We ran ωB97M-V/SMD//B3LYP-D4 with no outer waters on [OsO$_{4}$(OH)$_{2}$]²⁻(aq) (singlet with a distorted octahedral ligand arrangement) and found that its Os charge in Knizia's intrinsic atomic orbital scheme is 2.33 e, its mean intrinsic atomic orbital (IAO) charge per oxo group is -0.75 e, its average OH ligand charge (IAO) is -0.67 e and its intrinsic atomic orbital (IAO) charge of the most positive hydrogen is 0.360 e.